Simulation summary

HfPd4In3 (I4/mmm) / r2SCAN+SOC (remark: doubtful: the k-mesh, or the interpolation on it, may be too coarse) / density of states within about 0.4 eV of the Fermi energy: 0.308 states/eV per atom
CeNi₂Al₃ (P6/mmm), Lu substituting for Ce, on 1 of 6 sublattice sites / MS1 (remark: doubtful: the result may have an error that comes from the set-up or the analysis) / density of states within about 0.4 eV of the Fermi energy: 1.046 states/eV per atom
titanium ditelluride (P6₃mc), neutral Te-site vacancy (site 2 of 2), supercell size: 24 atoms / HSE06+D3(BJ) / density of states within about 0.4 eV of the Fermi energy: 0.290 states/eV per atom
MnFeGe (Pnma) / DFT (r2SCAN) / density of states within about 0.4 eV of the Fermi energy: 0.357 states/eV per atom / spin polarization near the Fermi level: -24.01 % / largest single-site spin moment (m_max): 3.176 Bohr magnetons
V₂RhC (P6₃/mmc), neutral Rh-site vacancy, supercell size: 32 atoms / DFT (r2SCAN) / density of states within about 0.4 eV of the Fermi energy: 0.741 states/eV per atom
PtNiCu₂Al₆ (P3m1), neutral Al-site vacancy (site 3 of 6), supercell size: 30 atoms / DFT-LDA / density of states within about 0.4 eV of the Fermi energy: 0.237 states/eV per atom
FeSi-type PdAl, Mg substituting for Pd, doped with 25% magnesium / hybrid DFT (HSE06) / density of states within about 0.4 eV of the Fermi energy: 0.214 states/eV per atom
IrRh3 (Pmmm) / DFT (PBEsol) / density of states within about 0.4 eV of the Fermi energy: 1.208 states/eV per atom
CaMg₂Au₂ (P2/m), Ag substituting for Au, on 1 of 12 sublattice sites / hybrid DFT (HSE06) / density of states within about 0.4 eV of the Fermi energy: 0.393 states/eV per atom
CrIrGa2 (Fm-3m), Rh substituting for Ir, 1 in 8 / SCAN+rVV10 / density of states within about 0.4 eV of the Fermi energy: 0.367 states/eV per atom / spin polarization near the Fermi level: 50.52 % / total spin magnetic moment of the cell: 26.25 Bohr magnetons / largest single-site spin moment (m_max): 3.382 Bohr magnetons
Ag12Zn3Ga (P4/mmm), neutral Zn-on-Ag antisite (site 1 of 5), 32-atom cell / GAM / density of states within about 0.4 eV of the Fermi energy: 0.301 states/eV per atom
L12 Pt₃In (Pm3̄m), Ni substituting for Pt, on 1 of 24 sublattice sites / DFT (PBEsol) / density of states within about 0.4 eV of the Fermi energy: 0.727 states/eV per atom